Simulation summary

compound & space group & case & functional & remark & result \\
\hline
SiO2 film on the Si(001) substrate in model 2 & - & O dangling bond (backed by one Si) (charge -1; 2.6 Å into the amorphous SiO2 from the interface; nearest its centre are O at 0.0 Å, Si at 1.6 Å and Si at 1.8 Å) in a stack & PBEsol on HSE06 geometries & atoms' shifts narrowly missed their lab check; one small model of the interface & defect-induced O 1s core-level binding-energy shift without final-state effects, for an individual atom 2.7 Å from the defect centre -0.74 eV; defect-induced O 1s core-level binding-energy shift without final-state effects, for an individual atom 2.8 Å from the defect centre -0.64 eV; defect-induced O 1s core-level binding-energy shift without final-state effects, for an individual atom 3.5 Å from the defect centre -0.82 eV; defect-induced O 1s core-level binding-energy shift without final-state effects, for an individual atom 3.6 Å from the defect centre -1.75 eV; defect-induced Si 2p core-level binding-energy shift without final-state effects, for an individual atom 3.6 Å from the defect centre -0.84 eV; initial-state ΔBE(O 1s) due to the defect (single atom, 3rd highest ΔBE of 3 site types 3.7 Å from defect center) -0.60 eV \\
orthorhombic NiAl3 & Pnma & V_Al defect & GGA-PBEsol & the same calculation in r2SCAN missed its lab check on diffusion in compounds & effective defect formation energy in the stoichiometric compound at 300 °C 1.59 eV \\
gaseous IrCp & - & name: (cyclopentadienyl)iridium & ωB97M-V//ωB97X-D3(BJ) & - & weight of Ir-centered 5d orbitals in the vertical-ionization hole orbital 50 %; weight of C-centered 2p orbitals in the vertical-ionization hole orbital 45 %; vacated-MO fraction outside the free atoms' occupied AO shells (vertical ionization) 5 %; r_rms of the orbital vacated on vertical ionisation 1.8 Å \\
gaseous GeF4(CO) & - & - & PBE0-D3(BJ) & - & molecular dipole moment 0.88 D; HOMO level -11.16 eV; calculated ε_LUMO − ε_HOMO 9.32 eV; E_ZPVE 41.7 kJ mol⁻¹; entropy at 298 K and standard pressure 397 J/(mol K); harmonic frequency of the strongest IR band 793 cm-1 \\
gas-phase DEA pathway of Ni(CO)2(PF3) with Ni(CO)(PF3)⁻ as the ionic fragment and CO as the neutral fragment & - & - & r2SCAN-D4//ωB97X-D3(BJ) & not checked against measurements; the double hybrid and the other functionals disagree & Eth (thermochemical, 0 K) 0.93 eV \\
(0001) face of wurtzite-structure ZnO after hydroxylation, carrying 5.6 OH bridges per nm² & - & surface Zn atom (bonded to 3 O, and to Cl of the adsorbate; 1.3 Å below the adsorbate-free surface's top heavy atom) beside intact adsorbed MoO2Cl2, coverage = 0.92/nm2 & r2SCAN+rVV10 & the slab has an unscreened polarization field; partly dissociated, with a bond stretched by over 18%; a bond of the surface opens & smallest bond length d(Zn–O) 1.93 Å; length of the longest zinc–oxygen bond 1.98 Å; bond length between surface Zn and adsorbate Cl 2.34 Å \\
(0001) surface of cobalt carrying 7.1 Cl per nm² on the terrace & - & etch step *CoCl + *Cl → CoCl2(g) (the Co is an adatom, and takes Cl from the terrace), lateral cell area of 0.84 nm² & r2SCAN+rVV10 & not checked against measurements; the open-shell product is less sure & net reaction energy after product desorption 2.36 eV; negative of the adsorption energy of the gaseous product in its most stable adsorbed form found 2.50 eV \\
clean TiN(100) surface & - & MoO2Cl2 adsorbed on a full inhibitor layer of trimethoxy(phenyl)silane (bound by SiPh(OMe)3 → SiC8H11O2* + CH3O*; 1.1 per nm²), lateral cell area: 1.78 nm² & rev-vdW-DF2//r2SCAN+rVV10 & not checked against measurements; its electronic state is in doubt & molecular ΔE_ads (negative for binding) -4.45 eV \\
180° DW on (11-20) in wurtzite-type GaP & - & armchair-type inversion domain boundary, (0001) biaxial strain +3% & r2SCAN+rVV10 & not checked against measurements; small changes of the gap are unreliable & calculated electronic band gap (of a single domain, on the supercell's k-mesh) 1.17 eV; calculated electronic band gap (with the walls, on the supercell's k-mesh) 1.11 eV; ΔEv (relative to single domain) 0.05 eV; change in conduction band minimum from the single-domain value -0.02 eV \\
amorphous In-Ga-Zn-O (In:Ga:Zn = 4:1:1) & - & H atom (of a hydroxyl; nearest O at 0.992 and 1.80 Å; its O has Zn at 2.02 Å (which has 4 O), In at 2.25 Å (5 O), In at 2.40 Å (5 O)) at interstitial H (charge +1; as a hydroxyl; nearest metals Zn at 2.5 Å, In at 2.6 Å, Ga at 2.6 Å, In at 2.7 Å and In at 3.0 Å) & r2SCAN meta-GGA & such values missed their lab check, which had only other elements; a learned potential made the glass & ²H quadrupole coupling constant C_Q 0.216 MHz; asymmetry ηQ of the quadrupole coupling tensor 0.03 \\
amorphous InGaZnO4 of low density (5.24 g/cm³) & - & In atom (bonded to 6 O; 3.95 Å from the defect) at interstitial H (charge -1; as H on metal; nearest metals Ga at 1.6 Å, Zn at 1.7 Å, In at 3.3 Å, Ga at 3.4 Å and In at 3.4 Å) & r2SCAN meta-GGA & not checked against measurements; a learned potential made the glass; usually not the lowest form at this charge; without the cell's charged background, about 0.2 eV higher per unit of positive charge; with the core hole its sign may differ & initial-state ΔBE(In 1s) vs. the In mean in the defect-free film -0.13 eV; initial-state In 1s core-level binding energy shift relative to the same atom in the defect-free structure -0.22 eV \\
alpha-quartz SiO2 & - & Pt_i defect, charge 0, atom: O with 2 Si at 1.64 to 1.80 Å and 1 Pt at 2.01 Å, 2.0 Å from the defect & PBEsol ΔSCF on r2SCAN geometries & such values missed their lab check & O 1s core-level shift (CLS) referenced to the ideal bulk crystal 0.08 eV \\
orthorhombic La3B2N4 & Immm & crystal structure from r²SCAN, cell edges a, b, c in order of increasing length & HSE06 hybrid DFT & - & areal ballistic conductance for transport normal to the (001) plane 0.122 ×10¹⁵ S/m²; areal ballistic conductance for transport normal to the (100) plane 0.214 ×10¹⁵ S/m²; areal ballistic conductance for transport normal to the (010) plane 0.171 ×10¹⁵ S/m²; areal ballistic conductance for transport normal to the (110) plane 0.195 ×10¹⁵ S/m²; areal ballistic conductance for transport normal to the (101) plane 0.205 ×10¹⁵ S/m²; areal ballistic conductance for transport normal to the (011) plane 0.159 ×10¹⁵ S/m² \\
Al(acac)(CH3) adsorbed on Al-terminated θ-CuAl2(001) precovered with 10.9 O per nm² & - & 1.46 nm² cell, acac: acetylacetonate & rev-vdW-DF2 & this method missed its lab check on clean surfaces; the surface itself rearranges; the layer rearranges into a lower form than its reference; the layer has a lower arrangement that the search missed; may include a further rebuilding of the surface; it binds differently on the clean surface & ΔΔE_ads vs. clean surface (positive = weaker binding) -0.04 eV \\
face-centered tetragonal In & - & - & r2SCAN + SOC & not checked against measurements & areal ballistic conductance for transport normal to the (001) plane 1.06 ×10¹⁵ S/m²; areal ballistic conductance for transport normal to the (100) plane 0.946 ×10¹⁵ S/m²; areal ballistic conductance for transport normal to the (110) plane 1.02 ×10¹⁵ S/m²; areal ballistic conductance for transport normal to the (101) plane 0.997 ×10¹⁵ S/m²; areal ballistic conductance for transport normal to the (111) plane 1.00 ×10¹⁵ S/m²; ⟨G/A⟩ in the ballistic limit, averaged over all plane normals 0.998 ×10¹⁵ S/m² \\
gaseous AlCl(NMe2) & - & name: chloro(dimethylamido)aluminium & ωB97M-V without VV10//ωB97X-D3(BJ) & not checked against measurements & average static electronic dipole polarizability 12.3 Å^3 \\